DFT results

| Compound | Symmetry | Case | Theory | Remark | Result |
|---|---|---|---|---|---|
| (0001)-oriented hexagonal YH3O3 surface | P6_3/m | 5.2 Å film | DFT-r2SCAN | - | ionization potential 5.77 eV |
| SrPdInGa3 | Cmcm | - | DFT-r2SCAN | doubtful: the cell and its end members may not have kept one structure | E_mix (ref. SrPdIn4 and SrPdGa4, both Cmcm) 10.98 meV/atom |